Calculated properties

the reaction Ru(C6H6)(chd)* → Ru(cyclo[CCHCHCHCHCH])(chd)* + H* on Ru(0001) precovered with 7.5 CO per nm² (1.59 nm² cell, chd: 1,3-cyclohexadiene) was studied in harmonic transition-state theory on rev-vdW-DF2 (remark: this method missed its lab check on clean surfaces' barriers; an adsorbate's ring lies on the surface, and has nearly left its metal), where its log10 of the backward rate constant in s⁻¹ (300 °C, per site at unit coverages) equals -7.8.